{"compound": "HgTeSe2", "system": "S-for-Se substitution (S_Se) in a sheet, 1 in 24", "method": "DFT (PBEsol)", "energy of substitution [eV]": 0.01}
{"compound": "Cu2ZnSnSSe3", "space_group": "P1, No. 1", "system": "Pb-for-Sn substitution (Pb_Sn), 1 in 4", "method": "r2SCAN+rVV10", "energy of substitution [eV]": 0.64}
{"compound": "Ti6MoFe", "space_group": "I4/mmm, No. 139", "system": "Ta-for-Mo substitution (Ta_Mo), 1 in 4", "method": "r2SCAN+SOC", "remark": "doubtful: it includes the strain energy of another functional's geometry", "energy of substitution [eV]": 1.05}
{"compound": "Th3P4-type Hf3N4", "system": "Ir-for-Hf substitution (Ir_Hf), 1 in 12", "method": "HSE06 hybrid DFT", "remark": "doubtful: it includes the strain energy of another functional's geometry", "energy of substitution [eV]": 7.54}
{"compound": "TaAs", "space_group": "I4_1md, No. 109", "system": "Pt-for-Ta substitution (Pt_Ta), 1 in 18", "method": "HSE06 hybrid DFT", "remark": "doubtful: it includes the strain energy of another functional's geometry", "energy of substitution [eV]": 3.01}
{"compound": "Ti2Ir9Co", "space_group": "P4/mmm, No. 123", "system": "Au-for-Ir substitution (Au_Ir) (site 1 of 4), 1 in 36", "method": "MACE-MPA-0 (machine-learned potential)", "remark": "not the ground state", "energy of substitution [eV]": 0.93}
{"compound": "Zr3NbTe8", "space_group": "R-3m", "system": "Ta substituting for Nb, 1 in 4", "method": "r2SCAN meta-GGA", "remark": "doubtful: it includes the strain energy of another functional's geometry", "energy of substitution [eV]": 0.26}
{"compound": "TaP", "space_group": "I4_1md, No. 109", "system": "B-for-P substitution (B_P), 1 in 18", "method": "r2SCAN meta-GGA", "remark": "doubtful", "energy of substitution [eV]": 2.28}
{"compound": "ordered Ga0.5Al0.5P0.75Sb0.25", "space_group": "Pm, No. 6", "system": "B-for-Ga substitution (B_Ga) (next to 3 P and 1 Sb), 1 in 8", "method": "PET-OMat-S (machine-learned potential)", "energy of substitution [eV]": 1.26}
{"compound": "Ag2In2SiS6", "space_group": "Cc", "system": "Sb substituting for Si, 1 in 4", "method": "r2SCAN meta-GGA", "remark": "doubtful", "energy of substitution [eV]": 3.26}
{"compound": "CaMgScIn", "space_group": "F-43m, No. 216", "system": "Y-for-Sc substitution (Y_Sc), 1 in 8", "method": "r2SCAN+rVV10", "energy of substitution [eV]": -0.23}
{"compound": "ordered InTe0.375Se0.5S0.125", "space_group": "P3m1, No. 156", "system": "P-for-Se substitution (P_Se) (site 3 of 4), 1 in 12", "method": "rVV10", "energy of substitution [eV]": 1.42}
{"compound": "RhSn2", "space_group": "I4/mcm, No. 140", "system": "Ge-for-Sn substitution (Ge_Sn), 1 in 16", "method": "optB88-vdW", "remark": "doubtful: it includes the strain energy of another functional's geometry", "energy of substitution [eV]": 0.13}
{"compound": "wurtzstannite Cu2ZnGeS4", "system": "Bi-for-S substitution (Bi_S) (site 1 of 3), 1 in 16", "method": "r2SCAN meta-GGA", "energy of substitution [eV]": 2.70}
{"compound": "ordered Sb2S0.5Te2.5", "space_group": "Pm, No. 6", "system": "As-for-Te substitution (As_Te) (site 2 of 5), 1 in 20", "method": "r2SCAN+D3(BJ)", "remark": "doubtful", "energy of substitution [eV]": 0.57}
{"compound": "AgAlS2", "space_group": "Pna2_1, No. 33", "system": "Se-for-S substitution (Se_S) (site 2 of 2), 1 in 16", "method": "HSE06 hybrid DFT", "energy of substitution [eV]": 0.31}
{"compound": "BeCdSe2", "space_group": "Pna2_1, No. 33", "system": "Bi-for-Se substitution (Bi_Se) (site 1 of 2), 1 in 16", "method": "HSE06 hybrid DFT", "energy of substitution [eV]": 3.37}
{"compound": "MoNiAl10", "space_group": "R-3, No. 148", "system": "Mn-for-Ni substitution (Mn_Ni), 1 in 4", "method": "SOGGA", "energy of substitution [eV]": -0.58}
{"compound": "Ni2Au2In", "space_group": "C2/c, No. 15", "system": "Ag-for-Au substitution (Ag_Au) (next to 2 Au, 2 In and 6 Ni), 1 in 12", "method": "mBEEF", "remark": "doubtful: it includes the strain energy of another functional's geometry", "energy of substitution [eV]": 0.43}
{"compound": "YWN3", "space_group": "Pm", "system": "P substituting for N (site 2 of 3), 1 in 21", "method": "r2SCAN meta-GGA", "energy of substitution [eV]": 2.00}
{"compound": "hexagonal GaS", "system": "Al-for-Ga substitution (Al_Ga), 1 in 16", "method": "r2SCAN+rVV10", "energy of substitution [eV]": -0.55}
{"compound": "L12 Ni3Sn", "space_group": "Pm-3m", "system": "Ir substituting for Ni, 1 in 24", "method": "DFT (PBEsol)", "energy of substitution [eV]": 0.48}
{"compound": "ordered NbNiGe0.5Si0.5", "space_group": "P4mm, No. 99", "system": "Ti-for-Nb substitution (Ti_Nb) (next to 4 Ge, 4 Nb, 4 Ni and 1 Si), 1 in 8", "method": "HSE06 hybrid DFT", "energy of substitution [eV]": -0.20}
{"compound": "Si4CGe3", "space_group": "P3m1", "system": "B substituting for C, 1 in 4", "method": "optPBE-vdW", "remark": "doubtful: it includes the strain energy of another functional's geometry", "energy of substitution [eV]": -1.20}